First-principles data

When S-covered Au(100) at a coverage of 8.9 S atoms/nm², starting from the clean surface (cell area 1.34 nm²) is calculated with r2SCAN+rVV10 (remark: a rebuilt layer, which a real surface needn't reach; from a provisional projection), the mean ICOHP before the modification step for the back bonds to gold that remain intact, at a lifted surface gold atom bonded to 2 of the added sulfur atoms is -0.83 eV and the average ICOHP per intact back bond to Au on the modified surface (raised surface Au coordinated by 2 added S) is -0.56 eV.